Relaxed structures from a DFT study of interstitial Li at the Ga core of the Lomer edge dislocation in GaAs (F-43m)

They can include metastable forms and reference structures, such as a clean host or a free molecule. Learned potentials proposed many of the starting structures, and made any amorphous part.

The defect in the dipole's cell (As280Ga280Li, charge -1), relaxed in r2SCAN:
561
Lattice="19.9079 -20.1493 -2.0116 19.9108 20.1493 1.9971 0 0 16.0337" pbc="T T T"
Ga 19.939 -17.997 -0.011
As 22.03 -16.554 -0.012
As 18.081 -16.487 -0.008
Ga 24.437 -12.281 -0.012
Ga 20.452 -12.236 -0.008
Ga 16.549 -12.14 -0.009
Ga 12.631 -11.982 -0.006
As 26.513 -10.892 -0.013
As 22.463 -10.802 -0.009
As 10.615 -10.674 -0.005
As 14.638 -10.678 -0.007
As 18.535 -10.748 -0.009
Ga 8.628 -6.68 -0.003
Ga 12.603 -6.68 -0.005
Ga 16.507 -6.562 -0.007
Ga 20.384 -6.472 -0.009
Ga 24.398 -6.463 -0.011
Ga 28.488 -6.389 -0.012
Ga 32.563 -6.39 -0.013
As 10.615 -5.37 -0.004
As 6.726 -5.223 -0.002
As 14.506 -5.224 -0.005
As 18.365 -5.037 -0.009
As 22.331 -5.023 -0.011
As 26.373 -4.975 -0.009
As 34.677 -4.974 -0.016
As 30.525 -4.873 -0.013
Ga 9.374 -1.264 -0.029
Ga 11.86 -1.267 -0.03
Ga 5.527 -0.827 -0.003
Ga 15.705 -0.827 -0.007
Ga 1.526 -0.738 -0.002
Ga 19.706 -0.738 -0.01
Ga 23.741 -0.694 -0.008
Ga 37.31 -0.693 -0.018
Ga 27.795 -0.623 -0.012
Ga 33.253 -0.622 -0.013
As 19.547 -19.396 1.994
Ga 18.305 -15.08 1.997
Ga 22.257 -15.135 1.995
As 20.337 -13.654 1.996
As 24.343 -13.732 1.994
As 16.477 -13.515 1.996
Ga 18.538 -9.356 1.995
Ga 22.47 -9.357 1.995
Ga 26.509 -9.401 1.991
Ga 30.525 -9.401 1.992
Ga 10.615 -9.335 2
Ga 14.632 -9.335 1.997
As 8.604 -8.019 2.001
As 12.626 -8.019 1.999
As 16.581 -7.931 1.997
As 20.479 -7.896 1.995
As 24.477 -7.925 1.994
As 28.508 -7.887 1.992
Ga 10.616 -4.043 2
Ga 6.826 -3.864 2.001
Ga 14.407 -3.865 1.999
Ga 18.181 -3.627 1.996
Ga 22.146 -3.592 1.994
Ga 26.24 -3.514 1.995
Ga 34.811 -3.514 1.988
Ga 30.525 -3.369 1.992
As 8.792 -2.522 2
As 12.442 -2.524 2
As 5.107 -2.214 2.001
As 16.125 -2.215 1.997
As 20.059 -2.142 1.995
As 24.069 -2.114 1.997
As 36.981 -2.113 1.987
As 28.224 -2.008 1.992
As 32.826 -2.008 1.991
Li 10.619 0.306 2.001
Ga 8.075 1.934 2
Ga 13.163 1.931 1.998
Ga 4.024 2.1 2.003
Ga 17.209 2.101 1.996
Ga 21.202 2.151 1.998
Ga 25.109 2.22 1.993
Ga 35.941 2.217 1.99
Ga 28.787 2.675 1.995
Ga 32.258 2.673 1.989
As 10.616 3.103 2
As 6.193 3.501 2.001
As 15.04 3.502 1.997
As 19.111 3.595 1.999
As 23.058 3.664 1.995
As 26.766 3.936 1.995
As 34.281 3.931 1.989
As 30.523 4.273 1.992
Ga 8.604 7.72 1.999
Ga 12.629 7.72 1.999
Ga 16.705 7.868 1.999
Ga 20.688 7.916 1.995
Ga 24.59 8.011 1.996
Ga 28.509 8.168 1.993
As 10.616 9.24 1.999
As 14.628 9.257 2
As 18.677 9.349 1.996
As 22.605 9.403 1.996
As 26.501 9.472 1.994
Ga 24.635 13.589 1.995
Ga 16.744 13.688 1.998
Ga 20.758 13.678 1.996
As 18.811 15.127 1.997
As 22.777 15.114 1.994
Ga 19.945 -17.997 3.998
As 22.042 -16.558 3.997
As 18.085 -16.488 4.001
Ga 24.435 -12.28 3.999
Ga 20.451 -12.235 4.001
Ga 16.549 -12.14 4
Ga 12.631 -11.982 4.003
As 26.513 -10.892 3.995
As 22.462 -10.801 4
As 10.615 -10.674 4.004
As 14.638 -10.678 4.002
As 18.534 -10.748 4
Ga 8.628 -6.68 4.005
Ga 12.602 -6.68 4.003
Ga 16.508 -6.562 4.001
Ga 20.384 -6.472 4
Ga 24.398 -6.463 3.998
Ga 28.488 -6.389 3.997
Ga 32.563 -6.39 3.995
As 10.615 -5.369 4.005
As 6.726 -5.223 4.004
As 14.506 -5.225 4.002
As 18.365 -5.036 4.002
As 22.331 -5.023 3.998
As 26.373 -4.975 4
As 34.677 -4.974 3.992
As 30.525 -4.873 3.996
Ga 9.373 -1.266 4.03
Ga 11.86 -1.267 4.03
Ga 5.528 -0.827 4.006
Ga 15.705 -0.827 4.002
Ga 1.526 -0.738 4.008
Ga 19.706 -0.738 4.001
Ga 23.742 -0.694 4.002
Ga 37.31 -0.693 3.991
Ga 27.795 -0.623 3.996
Ga 33.253 -0.622 3.996
As 7.739 0.53 4.009
As 13.493 0.529 4.008
As 3.668 0.703 4.01
As 17.564 0.703 4.003
As 21.594 0.752 4.002
As 25.612 0.844 3.998
As 35.439 0.842 3.995
As 29.276 1.339 3.999
As 31.767 1.337 3.993
Ga 10.616 4.631 4.021
Ga 6.402 4.926 4.018
Ga 14.83 4.927 4.015
Ga 18.884 5.014 4.005
Ga 22.834 5.072 3.999
Ga 26.675 5.305 3.999
Ga 34.373 5.302 3.993
Ga 30.525 5.571 3.996
As 8.586 6.211 4.003
As 12.646 6.211 4.002
As 16.797 6.417 4.005
As 20.802 6.497 4
As 24.661 6.637 4
As 28.515 6.836 3.998
As 32.535 6.835 3.996
Ga 14.633 10.748 4.004
Ga 18.671 10.793 4
Ga 22.603 10.796 4
Ga 26.509 10.816 3.998
As 16.664 12.226 4.001
As 24.56 12.22 3.999
As 12.633 12.262 4.003
As 20.662 12.255 4
Ga 22.962 16.523 3.999
Ga 18.996 16.558 4.002
As 21.084 18.008 4.001
As 19.549 -19.396 6.002
Ga 18.306 -15.08 6.005
Ga 22.259 -15.135 6.002
As 20.339 -13.655 6.005
As 24.347 -13.737 6
As 16.477 -13.516 6.004
Ga 18.537 -9.355 6.004
Ga 22.469 -9.356 6.004
Ga 26.509 -9.401 5.999
Ga 30.525 -9.401 6.001
Ga 10.615 -9.333 6.008
Ga 14.631 -9.333 6.006
As 8.605 -8.017 6.01
As 12.625 -8.017 6.009
As 16.58 -7.929 6.006
As 20.478 -7.895 6.005
As 24.477 -7.925 6.002
As 28.508 -7.887 6
Ga 10.616 -4.048 6.013
Ga 6.832 -3.858 6.003
Ga 14.4 -3.859 6.001
Ga 18.176 -3.623 6.006
Ga 22.145 -3.591 6.003
Ga 26.239 -3.514 6.004
Ga 34.811 -3.513 5.997
Ga 30.525 -3.369 6
As 8.799 -2.521 6.028
As 12.433 -2.522 6.028
As 5.111 -2.21 6.013
As 16.121 -2.211 6.009
As 20.057 -2.142 6.005
As 24.069 -2.114 6.006
As 36.982 -2.113 5.995
As 28.223 -2.008 6.001
As 32.826 -2.008 6
Ga 8.184 1.921 6.016
Ga 13.048 1.922 6.015
Ga 4.049 2.107 6.014
Ga 17.183 2.107 6.007
Ga 21.195 2.152 6.007
Ga 25.106 2.22 6.002
Ga 35.943 2.217 5.999
Ga 28.786 2.675 6.004
Ga 32.258 2.673 5.997
As 10.616 3.103 6.015
As 6.24 3.471 6.01
As 14.992 3.471 6.007
As 19.099 3.591 6.008
As 23.054 3.663 6.003
As 26.764 3.935 6.003
As 34.282 3.931 5.998
As 30.523 4.273 6
Ga 8.604 7.72 6.009
Ga 12.629 7.72 6.009
Ga 16.706 7.869 6.01
Ga 20.689 7.916 6.005
Ga 24.59 8.011 6.004
Ga 28.509 8.168 6.002
As 10.617 9.24 6.007
As 14.628 9.257 6.008
As 18.678 9.349 6.005
As 22.605 9.404 6.005
As 26.501 9.472 6.003
Ga 24.635 13.589 6.003
Ga 16.744 13.688 6.006
Ga 20.758 13.678 6.005
As 18.811 15.127 6.006
As 22.777 15.114 6.005
Ga 19.946 -17.996 8.006
As 22.043 -16.559 8.005
As 18.085 -16.488 8.009
Ga 24.437 -12.283 8.005
Ga 20.451 -12.235 8.009
Ga 16.548 -12.14 8.008
Ga 12.631 -11.981 8.011
As 26.512 -10.891 8.004
As 22.463 -10.803 8.008
As 10.615 -10.673 8.013
As 14.638 -10.678 8.01
As 18.534 -10.748 8.008
Ga 8.627 -6.676 8.014
Ga 12.604 -6.675 8.012
Ga 16.503 -6.557 8.009
Ga 20.382 -6.47 8.008
Ga 24.398 -6.462 8.006
Ga 28.488 -6.389 8.005
Ga 32.563 -6.39 8.004
As 10.615 -5.368 8.02
As 6.727 -5.216 8.012
As 14.504 -5.217 8.009
As 18.362 -5.035 8.01
As 22.33 -5.023 8.007
As 26.372 -4.975 8.008
As 34.678 -4.974 8.001
As 30.525 -4.873 8.004
Ga 9.399 -1.218 8.024
Ga 11.832 -1.219 8.024
Ga 5.543 -0.816 8.016
Ga 15.689 -0.815 8.012
Ga 1.531 -0.735 8.017
Ga 19.701 -0.735 8.009
Ga 23.74 -0.693 8.01
Ga 37.312 -0.693 8
Ga 27.795 -0.623 8.005
Ga 33.253 -0.622 8.004
As 7.743 0.536 8.014
As 13.488 0.535 8.012
As 3.673 0.703 8.017
As 17.559 0.703 8.009
As 21.591 0.752 8.011
As 25.611 0.844 8.006
As 35.44 0.842 8.003
As 29.276 1.339 8.008
As 31.767 1.337 8.002
Ga 10.617 4.64 8.018
Ga 6.406 4.918 8.015
Ga 14.827 4.917 8.012
Ga 18.882 5.014 8.012
Ga 22.833 5.071 8.007
Ga 26.675 5.305 8.008
Ga 34.374 5.302 8.002
Ga 30.525 5.571 8.005
As 8.584 6.213 8.013
As 12.649 6.214 8.012
As 16.793 6.412 8.012
As 20.8 6.496 8.008
As 24.66 6.637 8.008
As 28.515 6.836 8.006
As 32.535 6.835 8.004
Ga 14.633 10.748 8.012
Ga 18.671 10.794 8.01
Ga 22.604 10.797 8.009
Ga 26.51 10.817 8.007
As 16.664 12.226 8.01
As 24.561 12.222 8.008
As 12.633 12.262 8.012
As 20.662 12.255 8.01
Ga 22.967 16.527 8.009
Ga 18.997 16.559 8.011
As 21.085 18.008 8.01
As 19.549 -19.396 10.01
Ga 18.305 -15.08 10.013
Ga 22.259 -15.135 10.009
As 20.338 -13.655 10.013
As 24.347 -13.736 10.009
As 16.477 -13.515 10.012
Ga 18.536 -9.353 10.012
Ga 22.469 -9.356 10.011
Ga 26.509 -9.401 10.008
Ga 30.525 -9.401 10.008
Ga 10.615 -9.331 10.016
Ga 14.631 -9.333 10.014
As 8.603 -8.016 10.018
As 12.627 -8.016 10.016
As 16.578 -7.926 10.014
As 20.478 -7.895 10.012
As 24.477 -7.925 10.011
As 28.508 -7.887 10.009
Ga 10.616 -4.025 10.017
Ga 6.838 -3.856 10.018
Ga 14.394 -3.856 10.015
Ga 18.173 -3.62 10.013
Ga 22.144 -3.59 10.011
Ga 26.239 -3.514 10.012
Ga 34.811 -3.513 10.005
Ga 30.525 -3.369 10.008
As 8.791 -2.509 10.017
As 12.441 -2.51 10.017
As 5.114 -2.21 10.018
As 16.118 -2.21 10.014
As 20.056 -2.141 10.012
As 24.068 -2.114 10.014
As 36.982 -2.113 10.004
As 28.223 -2.007 10.009
As 32.826 -2.008 10.008
Ga 8.183 1.921 10.018
Ga 13.05 1.921 10.015
Ga 4.052 2.107 10.02
Ga 17.181 2.107 10.013
Ga 21.194 2.153 10.015
Ga 25.106 2.22 10.01
Ga 35.944 2.217 10.007
Ga 28.786 2.675 10.012
Ga 32.258 2.673 10.006
As 10.616 3.107 10.017
As 6.241 3.473 10.018
As 14.992 3.473 10.014
As 19.098 3.59 10.016
As 23.053 3.663 10.011
As 26.764 3.935 10.012
As 34.282 3.931 10.006
As 30.523 4.272 10.009
Ga 8.603 7.721 10.016
Ga 12.631 7.722 10.016
Ga 16.705 7.866 10.016
Ga 20.689 7.916 10.012
Ga 24.591 8.012 10.012
Ga 28.509 8.169 10.01
As 10.617 9.24 10.016
As 14.63 9.258 10.017
As 18.676 9.348 10.013
As 22.605 9.404 10.013
As 26.501 9.473 10.011
Ga 24.639 13.593 10.01
Ga 16.744 13.688 10.015
Ga 20.76 13.68 10.013
As 18.812 15.127 10.015
As 22.779 15.116 10.013
Ga 19.945 -17.997 12.014
As 22.042 -16.558 12.013
As 18.085 -16.488 12.017
Ga 24.435 -12.28 12.011
Ga 20.451 -12.234 12.016
Ga 16.548 -12.14 12.016
Ga 12.631 -11.981 12.019
As 26.513 -10.892 12.012
As 22.462 -10.801 12.015
As 10.615 -10.673 12.02
As 14.638 -10.678 12.018
As 18.533 -10.747 12.016
Ga 8.627 -6.675 12.021
Ga 12.603 -6.675 12.019
Ga 16.503 -6.558 12.019
Ga 20.382 -6.471 12.016
Ga 24.398 -6.462 12.014
Ga 28.488 -6.389 12.013
Ga 32.563 -6.39 12.012
As 10.615 -5.367 12.015
As 6.728 -5.216 12.024
As 14.504 -5.217 12.021
As 18.363 -5.035 12.016
As 22.33 -5.023 12.015
As 26.372 -4.975 12.016
As 34.678 -4.974 12.009
As 30.525 -4.873 12.012
Ga 9.399 -1.218 12.01
Ga 11.832 -1.218 12.01
Ga 5.543 -0.815 12.02
Ga 15.689 -0.816 12.016
Ga 1.531 -0.735 12.024
Ga 19.701 -0.735 12.016
Ga 23.74 -0.693 12.018
Ga 37.312 -0.693 12.008
Ga 27.795 -0.623 12.013
Ga 33.253 -0.622 12.012
As 7.743 0.536 12.021
As 13.489 0.536 12.019
As 3.673 0.703 12.023
As 17.559 0.703 12.016
As 21.592 0.752 12.019
As 25.611 0.844 12.014
As 35.44 0.842 12.011
As 29.276 1.339 12.016
As 31.767 1.336 12.01
Ga 10.617 4.641 12.014
Ga 6.405 4.917 12.02
Ga 14.827 4.918 12.017
Ga 18.882 5.014 12.019
Ga 22.833 5.072 12.015
Ga 26.675 5.306 12.016
Ga 34.374 5.302 12.01
Ga 30.525 5.571 12.013
As 8.584 6.213 12.02
As 12.649 6.214 12.019
As 16.794 6.412 12.021
As 20.801 6.496 12.016
As 24.66 6.637 12.017
As 28.515 6.836 12.014
As 32.535 6.835 12.012
Ga 14.633 10.748 12.021
Ga 18.672 10.794 12.016
Ga 22.605 10.799 12.017
Ga 26.51 10.817 12.015
As 16.664 12.226 12.019
As 24.563 12.225 12.015
As 12.633 12.262 12.02
As 20.663 12.256 12.017
Ga 22.97 16.53 12.016
Ga 18.998 16.56 12.018
As 21.086 18.009 12.017
As 19.547 -19.396 14.018
Ga 18.305 -15.08 14.021
Ga 22.256 -15.135 14.015
As 20.337 -13.654 14.02
As 24.343 -13.732 14.015
As 16.477 -13.515 14.021
Ga 18.537 -9.355 14.02
Ga 22.469 -9.357 14.02
Ga 26.509 -9.401 14.016
Ga 30.525 -9.401 14.017
Ga 10.615 -9.333 14.025
Ga 14.631 -9.333 14.022
As 8.605 -8.017 14.025
As 12.625 -8.017 14.023
As 16.58 -7.929 14.022
As 20.478 -7.896 14.02
As 24.477 -7.925 14.019
As 28.508 -7.887 14.017
Ga 10.616 -4.047 14.021
Ga 6.833 -3.858 14.032
Ga 14.4 -3.859 14.029
Ga 18.176 -3.623 14.021
Ga 22.145 -3.591 14.019
Ga 26.239 -3.514 14.02
Ga 34.811 -3.513 14.013
Ga 30.525 -3.369 14.017
As 8.799 -2.52 14.007
As 12.434 -2.522 14.005
As 5.111 -2.21 14.023
As 16.121 -2.211 14.019
As 20.057 -2.142 14.019
As 24.069 -2.114 14.022
As 36.982 -2.113 14.012
As 28.223 -2.008 14.017
As 32.826 -2.008 14.016
Ga 8.185 1.922 14.018
Ga 13.049 1.922 14.016
Ga 4.049 2.107 14.025
Ga 17.183 2.107 14.018
Ga 21.195 2.152 14.022
Ga 25.106 2.22 14.019
Ga 35.943 2.217 14.015
Ga 28.786 2.675 14.02
Ga 32.258 2.673 14.014
As 10.617 3.103 14.017
As 6.24 3.471 14.025
As 14.992 3.471 14.022
As 19.099 3.591 14.023
As 23.054 3.663 14.02
As 26.764 3.935 14.02
As 34.282 3.931 14.014
As 30.523 4.273 14.017
Ga 8.604 7.72 14.023
Ga 12.629 7.72 14.023
Ga 16.706 7.869 14.022
Ga 20.689 7.917 14.02
Ga 24.591 8.012 14.021
Ga 28.509 8.169 14.018
As 10.617 9.24 14.024
As 14.629 9.257 14.026
As 18.678 9.349 14.02
As 22.606 9.405 14.02
As 26.501 9.473 14.019
Ga 24.639 13.593 14.021
Ga 16.745 13.688 14.023
Ga 20.76 13.68 14.021
As 18.812 15.127 14.022
As 22.779 15.115 14.019
As 7.738 0.53 16.025
As 13.494 0.529 16.022
As 3.668 0.703 16.029
As 17.564 0.703 16.022
As 21.594 0.752 16.027
As 25.612 0.844 16.023
As 35.439 0.842 16.02
As 29.276 1.339 16.024
As 31.767 1.337 16.019
Ga 10.616 4.629 16.012
Ga 6.402 4.927 16.017
Ga 14.83 4.927 16.013
Ga 18.884 5.014 16.026
Ga 22.834 5.072 16.024
Ga 26.675 5.305 16.024
Ga 34.373 5.302 16.018
Ga 30.525 5.571 16.021
As 8.587 6.21 16.03
As 12.645 6.21 16.029
As 16.797 6.417 16.027
As 20.802 6.497 16.024
As 24.661 6.637 16.025
As 28.515 6.836 16.022
As 32.535 6.835 16.02
Ga 14.633 10.749 16.029
Ga 18.671 10.794 16.025
Ga 22.604 10.797 16.025
Ga 26.51 10.817 16.023
As 16.664 12.226 16.027
As 24.561 12.222 16.023
As 12.633 12.262 16.028
As 20.662 12.255 16.025
Ga 22.967 16.526 16.023
Ga 18.997 16.559 16.026
As 21.085 18.008 16.025
